Simulation summary

rhombohedral Sc2InAlN4 (scandium indium aluminum nitride) (space group R-3m)
functional: PET-OMAD-S (machine-learned potential)
B0: 204 GPa

monoclinic Sr2AlGa3S4Se4 (space group Pm)
functional: PET-OMat-S (machine-learned potential)
B0: 32 GPa

Fr2NaTlF6 (space group Fm-3m)
functional: GGA-PBEsol
B0: 36 GPa

trigonal Ta3MoN2 (tantalum molybdenum nitride) (space group P3m1)
functional: GGA-PBEsol
B0: 286 GPa

rhombohedral InGa3Sb2As2 (space group R3m)
functional: GGA-PBEsol
B0: 56 GPa

tetragonal Mg2HgZnSe4 (magnesium mercury zinc selenide) (space group P-4m2)
functional: BEEF-vdW
B0: 44 GPa

trigonal Hf2WSe4Te2 (space group P3m1)
functional: r2SCAN+rVV10
B0: 34 GPa

monoclinic ScNbO4 (scandium niobium oxide) (space group C2/m)
functional: MACE-MPA-0 (machine-learned potential)
B0: 138 GPa

tetragonal Cd-Au-Al compound CdAu5Al (space group P4/mmm)
functional: PET-OMat-S (machine-learned potential)
B0: 107 GPa

orthorhombic ordered YP0.75Sb0.25 (space group Cmmm)
functional: GGA-PBEsol
B0: 84 GPa

Cd3MgSe2Te2 (space group P3m1)
functional: GGA-PBEsol
B0: 44 GPa

hexagonal Sc4AlGaN2 (scandium aluminum gallium nitride) (space group P-6m2)
functional: PET-OMat-S (machine-learned potential)
B0: 97 GPa

rhombohedral LiInGe2O6 (space group R3)
functional: GGA-PBEsol
B0: 171 GPa

rhombohedral Mg-Pd-Ag compound Mg4PdAg2 (space group R-3m)
functional: SevenNet-0 (machine-learned potential)
B0: 53 GPa

tetragonal NbTi3C2N2 (space group I4/mmm)
functional: PET-OMAD-S (machine-learned potential)
B0: 250 GPa

rhombohedral HfNbSiN (space group R3m)
functional: MACE-MPA-0 (machine-learned potential)
B0: 157 GPa

tetragonal Hf3Se2 (hafnium selenide) (space group I4/mmm)
functional: rVV10
B0: 63 GPa

SrPt2Zn3 (space group P6/mmm)
functional: GGA-PBEsol
B0: 108 GPa

cubic CoSnSi (cobalt tin silicide) (space group F-43m)
functional: LDA
B0: 136 GPa

CsNaLiTaS4 (space group I-4)
functional: GGA-PBEsol
B0: 24 GPa

tetragonal Ta-Pd-Al compound TaPdAl (space group I4mm)
functional: PET-OMat-S (machine-learned potential)
B0: 171 GPa

orthorhombic In3Ga2AlSb6 (indium gallium aluminum antimonide) (space group Pmm2)
functional: PET-OMat-S (machine-learned potential)
B0: 40 GPa

hexagonal Mo4ZnGaC2 (molybdenum zinc gallium carbide) (space group P-6m2)
functional: PET-MAD-S 1.6 (machine-learned potential)
B0: 167 GPa

rhombohedral CaTlSeI (space group R3m)
functional: LDA
B0: 29 GPa